First-principles data

Compound; Symmetry; System; Functional; Remark; Result
gas-phase dissociation SiHEt2 → SiEt2 + H; -; -; PBE0-D3(BJ)//ωB97X-D3(BJ); not checked against measurements; D_0 2.88 eV
cubic Laves phase HfW₂; -; DFT-r2SCAN optimised crystal structure; r2SCAN + SOC; -; "areal ballistic conductance for transport normal to the (001) plane 0.468 ×10¹⁵ S/m²; areal ballistic conductance for transport normal to the (110) plane 0.478 ×10¹⁵ S/m²; areal ballistic conductance for transport normal to the (111) plane 0.477 ×10¹⁵ S/m²"
dissociation of adsorbed CH₃CHC into adsorbed CH₂CHC and H on Ru(101̄5); -; -; harmonic transition-state theory on r2SCAN+rVV10//rev-vdW-DF2; the same calculation in rev-vdW-DF2 missed its lab check on barriers; "200 °C forward rate constant, log10(k/s⁻¹) 12.7; 300 °C forward rate constant, log10(k/s⁻¹) 12.7; 400 °C forward rate constant, log10(k/s⁻¹) 12.8; log10 k_b (s⁻¹ per site, unit coverages) at 300 °C 6.5"
unsupported (110) nanosheet comprising 7 cationic layers of m-Hf₀.₅Zr₀.₅O₂ (P21/c); -; Hf/Zr/Hf/Zr plane sequence, bare faces; LDA on r2SCAN+rVV10 geometries; not checked against measurements; "specific surface energy (mean of both faces) 1.87 J/m2; relative energy with the bulk monoclinic (P21/c) phase set to zero 636.2 meV per cation; E(parent bulk) − E(monoclinic P21/c bulk) 0.3 meV per cation; absolute difference in E_vac between the top and bottom surfaces 0.12 eV"
5-layer stack of MoS2 in AbA BcB CbC AcA CbC stacking; -; stacking written from the bottom layer up, anion sites capitalized; DFT-LDA; not checked against measurements; "interlayer gap d between layers 1 and 2 from the bottom, measured between facing atomic planes 2.893 Å; interlayer gap d between layers 2 and 3 from the bottom, measured between facing atomic planes 2.926 Å; interlayer gap d between layers 3 and 4 from the bottom, measured between facing atomic planes 2.898 Å; interlayer gap d between layers 4 and 5 from the bottom, measured between facing atomic planes 2.895 Å"
the gas-phase dissociative electron attachment e⁻ + HiPr-fmd → CH3CHNCHNHCH(CH3)2 + CH3⁻; -; parent molecule: N,N'-diisopropylformamidine; PBE0-D3(BJ)//ωB97X-D3(BJ); not checked against measurements; thermochemical threshold at 0 K 3.16 eV
Pbcn HfO₂ doped with W on 6.25% of cation sites, charge-compensated by vacancies on 3.12% of cation sites; -; no applied stress, one SQS realization with cell contents Hf₂₉W₂O₆₄; r2SCAN+rVV10; -; average volume per cation 35.56 Å^3
beta-Si3N4; P63/m; interstitial O, charge 0, Cs symmetry, atom: the defect's O, with 1 N and 1 Si as neighbours; RPBE at r2SCAN's lattice; -; highest local vibrational mode (LVM) frequency with only this atom allowed to move 621 cm-1
β-Ga2O3; C2/m; N on O's site next to a vacancy of Ga, charge -1, spin 1/2, on the Ga site with 4 O at a mean 1.84 Å and the O site with 3 Ga at a mean 1.87 Å, about C1 symmetry, nucleus: Ga with 5 O at 1.89 to 2.05 Å, 3.69 Å from the atom with the most spin; HSE; "this charge is never the stable one; the isotropic part lacks core polarization"; "principal value of A(⁶⁹Ga) closest to zero 8.57 MHz; ⁶⁹Ga principal hyperfine coupling constant (second largest in magnitude) 8.79 MHz; ⁶⁹Ga A-tensor eigenvalue of largest magnitude 14.4 MHz"
Fe_4/TiN(111)-Ti (clean surface, Ti-terminated); -; no chemical reaction with the support; GGA-PBEsol; "the same calculation in r2SCAN+rVV10 missed its lab check; the slab's magnetism may be an artefact; its magnetic state differs between methods"; energy of the heaped or upright form less the flat-lying form 1.47 eV
Sn-doped polar orthorhombic (Pca2_1) Hf₀.₅Zr₀.₅O₂ with Sn on 6.25% of the cation sites and uncompensated vacancies on 3.12% of the O sites; -; fully relaxed, one Hf₁₅Zr₁₅Sn₂O₆₂ SQS, uniform shift-across (SA) switching path through Pbcm, O passing through the cation planes; r2SCAN+rVV10; -; "average anion displacement during polarization switching, measured against the cations 0.678 Å; anion effective charge Z_eff averaged over its displacement -2.12 e"
gas-phase dissociation n-C6H14 → CH3CH2CHCH2CH2CH3 + H; -; parent molecule: hexane; B2GP-PLYP-D3(BJ)//ωB97X-D3(BJ); not checked against measurements; D_0 4.10 eV